Q: What does PBEsol give for PbPdBN (P4/nmm)?
A: The formation energy per atom is -0.09 eV/atom.

Task: estimate the HSE06 result for RhPtAgAl (F-43m) (remark: without LO-TO splitting).
Answer: maximum zone-center phonon frequency (no LO-TO splitting) 208 cm-1

Task: estimate the r2SCAN result for a 2D sheet of TaSSe (uniaxial strain εxx = +3%, x ∥ shortest lattice vector).
Answer: mean nearest-neighbour distance 2.502 Å, vertical height h between the lowest and highest atoms 3.184 Å, minimum first-shell distance around Se 2.591 Å, longest Se–neighbour distance in the first coordination sphere 2.623 Å and in-plane strain perpendicular to the loading direction -1.054 %

Q: What does HLE16 give for Y5N3O3 (Pmm2, no. 25)?
A: The CBM effective mass is 1.08 m₀.

Task: estimate the PBEsol result for Pb2HfTiO6 (I4/mmm, no. 139).
Answer: computed Eg 2.41 eV

Q: What does MACE-MPA-0 (machine-learned potential) give for Ca4MgSe5 (R-3m, no. 166)?
A: The C44 is 36.08 GPa, the Voigt-Reuss-Hill Poisson ratio ν_VRH is 0.240, the polycrystalline longitudinal elastic wave velocity vl is 5.017 km s⁻¹, the polycrystalline shear wave velocity is 2.934 km s⁻¹ and the elastic Debye temperature θD is 329.4 K.

Q: What does MACE-MPA-0 (machine-learned potential) give for CaZnSSe (P63mc, no. 186) (remark: without LO-TO splitting)?
A: The maximum zone-center phonon frequency (no LO-TO splitting) is 307 cm-1.

Task: estimate the MVS result for SbN9 (R-3, no. 148) (remark: doubtful).
Answer: orientationally averaged effective hole mass (harmonic average) 1.658 m₀